First-principles data

We ran PBEsol on a (100) film of Ba2Ag (about 12 Å thick) and found that its calculated band gap is 0.00 eV.
We ran r2SCAN on Fe₂Co₃Pd₃ (112̄0) (P3m1, no. 156) (5.3 Å film) and found that its D(E) averaged from about 0.2 eV below to about 0.2 eV above EF is 0.667 states/eV per atom, its spin polarisation in the vicinity of the Fermi level is -35.71 % and its maximum local spin moment is 3.340 Bohr magnetons.
When a substitutional barium impurity at the strontium site (BaSr) (12-fold site) in Sr₉In₃O₂ (P3̄m1, no. 164) (1 in 18) is calculated with r2SCAN+SOC, the D(E) averaged from about 0.4 eV below to about 0.4 eV above EF is 0.759 states/eV per atom.
We ran r2SCAN+D3(BJ) on a neutral missing silver atom (VAg) in KAgC₂ (P4/mmm, no. 123) (32-atom cell, from the pure elements) and found that its E_f is 3.22 eV.